Calculated properties

Calculations on Cu1 O3 Tc1 (space group Cc) with r2SCAN+U yield a shear modulus of 71 GPa and a Young's modulus of 192 GPa.